SiO2 on Si0.75Ge0.25(110) strained to Si, Si dangling bond (backed by three Si, a centre of the Pb family) near the interface, 1.0 Å into the Si0.75Ge0.25 from interface 1 by HSE06 (remark: one site in one model; this method failed its lab check on Si and SiC) → vertical level above valence band of Si0.75Ge0.25 (charge 0 to -1) 1.01 eV, relaxation energy after the vertical transition (charge 0 to -1) 0.36 eV, vertical level above valence band of Si0.75Ge0.25 (charge -1 to 0) 0.22 eV, relaxation energy after the vertical transition (charge -1 to 0) 0.43 eV, mass-weighted displacement ΔQ between the charge states (0/-1) 2.9 amu^½ Å
Si vacancy near the pseudomorphic Si0.75Ge0.25/Si(001) interface, 2.0 Å on the Si side of interface 1, site bonded to 4 Si atoms by HSE06 (remark: one site in one model; one charge is only metastable; a nearby site is lower; a lower state of another sort isn't counted; this method missed its lab check) → vertical level above valence band of Si0.75Ge0.25 (charge +1 to 0) 0.04 eV, relaxation energy after the vertical transition (charge +1 to 0) 0.15 eV, mass-weighted displacement ΔQ between the charge states (+1/0) 5.7 amu^½ Å
Si vacancy near the interface of HfO2/SiO2 on Si0.75Ge0.25(001) strained to Si, 1.7 Å into the Si0.75Ge0.25 from interface 1, the upper (001) face of Si0.75Ge0.25 against SiO2, at a site bonded to 1 Ge + 3 Si by HSE06 (remark: one site in one model; one charge is only metastable; a nearby site is lower; a lower state of another sort isn't counted; includes a wider rearrangement of the stack; this method missed its lab check; includes rebonding) → vertical level above valence band of Si0.75Ge0.25 (charge +1 to 0) 0.41 eV, relaxation energy after the vertical transition (charge +1 to 0) 0.71 eV, mass-weighted displacement ΔQ between the charge states (+1/0) 16.4 amu^½ Å